aqueous equilibrium [WO3(OH)]⁻ + C6H6O2 ⇌ [WO2(C6H4O2)(OH)(H2O)]⁻, ligand, in any protonation state: catecholate by ωB97M-V/SMD//B3LYP-D4 with 12 explicit outer waters plus a DLPNO-CCSD(T) correction found without them (remark: not checked against measurements, and ωB97M-V/SMD's mean absolute error on binding constants is 1.8 log units) -> log_10 K (25 °C) 6.7
N at the Σ3(112)[1-10] symmetric tilt GB in fcc Rh, 1.41 solute atoms/nm² by r2SCAN meta-GGA (remark: this method missed its lab check) -> segregation energy at the most favorable segregation site, referenced to the lowest-energy bulk Rh site (negative means segregation is favorable) -0.79 eV
clean TiN(100) slab, P atom (bonded to 3 H, and to Ti of the surface) of intact adsorbed PH3, surface coverage 0.86 nm⁻² by PBEsol ΔSCF on r2SCAN+rVV10 geometries (remark: not checked against measurements) -> P 2p3/2 binding energy shift relative to P bonded to 3 H in gas-phase PH3, with the work function of the adsorbate-free surface added -2.45 eV
rock salt AlN with Ti on 4.17% of the cation sites and C on 4.17% of the anion sites, stress-free, one quasi-random Al46Ti2C2N46 cell by r2SCAN+rVV10 (remark: this method missed its lab check) -> ΔE vs. wurtzite (B4) 281.6 meV per formula unit